First-principles data

## ordered AgCl0.75Br0.25 (I-42m, No. 121), uniaxial [001] strain of -1.5%
HISS results
theoretical VBM–CBM gap: 3.2 eV

## NaPbIrH6 (sodium lead iridium hydride) (P3m1, No. 156)
rMGGAC results
theoretical VBM–CBM gap: 2.5 eV

## Ba2AgCu intermetallic (R3m, No. 160), ε_biax = -1% in the (11-20) plane
HISS results
theoretical VBM–CBM gap: 0.0 eV

## WSTe (R3m, No. 160)
HISS results
theoretical VBM–CBM gap: 0.8 eV

## ordered Cd0.5Zn0.5S (Pmn2_1, No. 31)
HSE06 hybrid DFT results
theoretical VBM–CBM gap: 2.5 eV

## V2MoRu intermetallic (P4/mmm, No. 123)
DFT-LDA results
theoretical VBM–CBM gap: 0.0 eV

## Al2BP3 (I-4m2), +2.25% shear strain between [001] and [110]
r²SCANh results
theoretical VBM–CBM gap: 1.7 eV

## TiGaN2 (titanium gallium nitride) (R3m, No. 160)
r²SCAN+SOC results
theoretical VBM–CBM gap: 0.0 eV